Calculated properties

Formula & Space group & Case & Theory & Remark & Result \\
\hline
porous organosilicate glass (SiCOH) with a CH3:Si ratio of 2:3 (Si27C18O45H54 model) & - & reaction Si-O + H2 → Si-H + H-O of one molecule with one Si-O bond, one representative site, d(Si–O) = 1.63 Å, ∠Si–O–Si = 133°, attacked Si bound to 3 O + 1 C, leaving O to 2 Si & r²SCAN on r²SCAN+rVV10 geometries & barely checked against measurements; the glass is a bond-switching model; probably about 0.2 eV too low, to judge by coupled cluster on molecules & energy of the transition state with respect to the separated reactants (free molecule and glass) 2.80 eV; activation energy E_a from the lowest-energy pre-reaction state at the bond 2.81 eV \\
substitutional N on the O site in amorphous In-Ga-O (In:Ga = 3:1) & - & O site originally coordinated by Ga (1.93 Å) and three In (2.14, 2.16 and 2.27 Å) & HSE06 (relaxed in HSE06) & a learned potential made the glass; not checked against measurements, and a related check on crystals missed; one site in one model & effective correlation energy U_eff -0.88 eV \\
gas-phase reaction SiH3CH3 → SiHCH3 + H2 & - & - & ωB97M-V//PBE0-D3(BJ) in PySCF & this method missed its lab check on main-group barriers & one-step enthalpy of activation, 298 K 253.6 kJ/mol \\
TiN (titanium nitride) & - & no grain boundaries, completely diffuse surface scattering, orientation average & RPBE + a Boltzmann size-effect model & not checked against measurements; its bulk resistivity comes from a calculation that missed its lab check & film resistivity ρ at t = 5 nm, T = 295 K 24.0 μΩ-cm; film resistivity ρ at t = 10 nm, T = 295 K 20.8 μΩ-cm; film resistivity ρ at t = 20 nm, T = 295 K 19.3 μΩ-cm; film resistivity ρ at t = 50 nm, T = 295 K 18.5 μΩ-cm \\
gas-phase dissociative ionization e⁻ + AlMe2(AsH3) → AlMe2⁺ + AsH3 + 2 e⁻ & - & - & r²SCAN-D4//ωB97X-D3(BJ) & not checked against measurements & thermochemical threshold at 0 K 6.63 eV \\
AlN (aluminum nitride) & P63mc & ordered alloy with Ca substituting for 1 of 8 Al atoms, wurtzite structure, neutral Al7CaN8 cell of symmetry Cm, in tension along [0001], other stresses relaxed & DFT (PBEsol) & not checked against measurements; the cell distorts with no load, and only one orientation of that was followed; earlier instabilities weren't tested & ideal tensile strength (first maximum of the true stress) 29.6 GPa; engineering strain at the peak of the tensile stress–strain curve 13 %; solute-induced relative change in the host's ideal strength in tension -27.9 % \\
gas-phase reaction Rh(iPr-amd)(cod) + NH3 → Rh(NH2)(cod) + HiPr-amd & - & cod: 1,5-cyclooctadiene, iPr-amd: N,N'-diisopropylacetamidinato & transition-state theory on PBE0-D3(BJ) & not checked against measurements; the saddle lies below the separated products; the barrier from the reactants' complex may be much higher & lg(k′/s⁻¹) at 200 °C and 100 Pa coreactant partial pressure, pseudo-first-order -4.6; lg(k′/s⁻¹) at 300 °C and 100 Pa coreactant partial pressure, pseudo-first-order -2.0; lg(k′/s⁻¹) at 400 °C and 100 Pa coreactant partial pressure, pseudo-first-order -0.2 \\
the reaction Ta(CH3O)5(g) + 4 SiH3Cl(g) → TaSi2(s) + 2 SiCl2(g) + 5 CO(g) + 27/2 H2(g) & - & - & rev-vdW-DF2 & this method missed its lab check, putting depositions too far uphill & reaction energy without zero-point or thermal corrections 12.58 eV; reaction Gibbs energy at 200 °C with all gaseous species at partial pressures of 1 bar 1.14 eV; reaction Gibbs energy at 300 °C with all gaseous species at partial pressures of 1 bar -0.79 eV; reaction Gibbs energy at 400 °C with all gaseous species at partial pressures of 1 bar -2.75 eV \\
isolated O adatom on an unsupported WSi2N4 monolayer & - & - & r²SCAN+rVV10 & not checked against measurements & formation energy of the neutral defect relative to gas-phase O2 0.46 eV \\
reaction Hdmpd* → dmpd* + H* on Ru(10-11) & - & Hdmpd: 2,4-dimethyl-1,3-pentadiene, dmpd: 2,4-dimethylpentadienyl & harmonic transition-state theory on RPBE//rev-vdW-DF2 & - & log10 of the rate constant of the forward reaction in s⁻¹ at 200 °C 8.8; log10 of the rate constant of the forward reaction in s⁻¹ at 300 °C 9.5; log10 of the rate constant of the forward reaction in s⁻¹ at 400 °C 10.0; log10 of the backward rate constant in site⁻¹ s⁻¹ at 300 °C and unit coverages 5.4; log₁₀ of the surface reaction probability per collision from the gas phase at 300 °C -2.7 \\
rutile SnO2 & P42/mnm & Nb on Sn's site, charge +1, atom: O with 1 Nb at 1.99 Å and 2 Sn at 2.11 to 2.12 Å, 2.0 Å from the defect & r²SCAN ΔSCF & such values missed their lab check & O 1s core-electron binding energy shift (ΔCEBE) relative to the pristine lattice 0.45 eV; O 1s BE shift due to initial-state effects, relative to the perfect lattice 0.68 eV; final-state relaxation contribution to the O 1s BE shift from the perfect-lattice value -0.23 eV \\
Nb-for-Mo substitution in a freestanding 2H-phase MoS2 monolayer & - & - & rev-vdW-DF2 & - & stable defect charge q (E_F = midgap) -1 e \\
interstitial H in amorphous In-Ga-Zn-O with an In:Ga:Zn atomic ratio of 10:1:1 & - & charge -1, H coordinated by 2 In (1.92 Å, 1.97 Å), nearest-neighbour O of H at 2.47 Å & r2SCAN meta-GGA & a learned potential made the glass; this method's wavenumbers just missed their lab check & highest harmonic wavenumber of H 1169 cm⁻¹; H Bader charge -0.41 e \\
perovskite-type SrSnO3 & - & (110)-oriented film under +2% biaxial strain, Pnma phase, pseudocubic axes with a ≤ b & r²SCAN+rVV10 & not checked against measurements & lattice constant a 4.044 Å; b lattice parameter 4.044 Å; cell length c 4.118 Å; cell volume divided by the number of formula units 67.29 Å3; average M–X–M angle between connected octahedra 157.8 °; greatest deviation of any interaxial angle from 90° 2.1 ° \\
low quartz (silica) & - & arsenic atom occupying a silicon lattice site paired with a phosphorus atom occupying a silicon lattice site, charge +1, spin 1/2, about C1 symmetry, nucleus: Si with 4 O at 1.60 to 1.64 Å, 3.19 Å from the atom with the most spin & PBEsol on HSE06 geometries & this charge is never the stable one & N↑ − N↓ in the atom's Voronoi cell 0.008 electrons \\
Ir(111) surface, no adsorbates or surface termination groups & - & reaction Cl* + SiMe3* → SiMe3Cl (ligand's removal by a reducing agent's fragment; following SiMe3Cl → SiMe3* + Cl*; the grafted Si is bonded to one Ir of the surface), 1.02 nm² surface cell & rev-vdW-DF2//r²SCAN+rVV10 & not checked against measurements & ΔE_rxn (separated products) 1.10 eV; surface reaction energy excluding product desorption 0.54 eV; product desorption energy 0.56 eV \\
AlH(N(CH3)3)* → AlH* + N(CH3)3* on the Al-terminated Al3Ta(110) surface & - & - & optB88-vdW//rev-vdW-DF2 & the same calculation in rev-vdW-DF2 missed its lab check & reaction barrier measured from the adsorbed reactant 0.66 eV \\
4H-SiC & P63mc & Na on C's site, 4H polytype, hexagonal (h) C site, charge +3, Na relaxed off the site, like an interstitial beside a vacancy & DFT (PBEsol) & from a small supercell, whose images affect the defect strongly & d(Na–Si) for the nearest Si atom among the neighbours of Na and of its original site 2.28 Å; d(Na–C) for the 2 closest C neighboring Na or its starting site 2.34 Å; Na–Si distance for the 2nd to 3rd nearest Si atoms among the neighbors of Na and of its initial site 2.39 Å; Na···C contact distance for the 3rd to 4th closest of the C atoms adjacent to Na or to its site before relaxation 2.47 Å; distance r(Na–Si) to the 4th nearest Si (counting atoms neighbouring Na or its site before relaxation) 3.04 Å \\
Si (silicon) & - & substitutional boron impurity paired with a substitutional indium impurity, overall spin moment 1 μB when the defect charge is -1, 0 μB when it is -2 & HSE06 + one-dimensional multiphonon theory & the pair isn't bound at some charges; other routes probably dominate; such values missed their lab check badly, and real capture can be far faster & direct MPE electron capture cross section at 300 K (initial charge -1) 2.9e-19 cm²; direct MPE electron capture cross section at 150 K (initial charge -1) 1.2e-20 cm²; direct MPE electron capture cross section at 450 K (initial charge -1) 1.4e-18 cm²; electron capture coefficient C_n at 300 K by direct multiphonon capture, initial charge state -1 6.1e-12 cm³/s; activation energy of the electron capture cross-section near 300 K, charge state -1 0.11 eV \\
Mo(110) (clean surface) & - & ordered monolayer of the phosphonic acid C12H24F3O3P (R-PO(OH)2 → RPO3H* + ½ H2, R = 12,12,12-trifluorododecyl), coverage 4.09 molecules nm⁻², 2 per surface cell & BEEF-vdW on rev-vdW-DF2 geometries & this kind of calculation missed its lab check; such changes were mostly too negative & WF shift vs. uncoated substrate -0.36 eV \\
second transition state in the aqueous cleavage of the Ga-P bond of Ga(OH)2(H2O)-PH2 (a cluster model of GaP) by acid hydrolysis with H3O⁺ & - & 1 further explicit water, etchant at 1 mol/L, hydrolysis; at this point: Ga-P breaks & B3LYP-D4/C-PCM & - & Ga–P_LG distance (LG: leaving group) 3.743 Å; abs(ν_imag) 39 cm⁻¹ \\
Ca1 In2 Ni1 & Cmcm & r²SCAN geometry, a < c < b setting & HSE06 + Boltzmann transport with a constant mean free path & the same calculation in r2SCAN missed its lab check & single-band carrier concentration at 295 K from the absolute value of the mean R_H 10.7 ×10²² cm⁻³; μ_H(295 K) per nm of mean free path 0.393 cm²/(V s) \\
sublimation Ga2(dmae)2Cl4(s) → Ga2(dmae)2Cl4(g) & - & P21/c phase, molecular solid, 2 formula units in each primitive cell & rev-vdW-DF2 & this method missed its lab check on differences between like compounds; probably too high, as the crystal has no thermal expansion or disorder & molar entropy of sublimation at T = 298 K and p = 1 bar 219 J/(mol K) \\
the gas-phase reaction V(OMe)4 → VH(OMe)3 + HCHO & - & - & ωB97M(2)//PBE0-D3(BJ) & not checked against measurements; the saddle lies below the separated products & Δ‡H at 298 K (one step) 217.8 kJ/mol \\